First-principles data

stannite Ag2ZnSiS4 was studied in vdW-DF2, where its hole mass (harmonic mean over directions) equals 1.155 m_e, its shear modulus (Hill average) equals 18.59 GPa, its Young's modulus (Hill average) equals 49.73 GPa, its elastic constant C11 equals 64.48 GPa and its elastic constant C12 equals 42.08 GPa.